With r2SCAN meta-GGA, we obtain for B4 Nb1 Ti1 (Pmma, orthorhombic) (2:2 superlattice) a density of states within about 0.4 eV of the Fermi level of 0.257 states/eV per atom.
With DFT-LDA, we obtain for ordered Cd0.5Zn0.5Al1.5In0.5O4 (Cm, monoclinic) a formation energy of -2.53 eV per atom.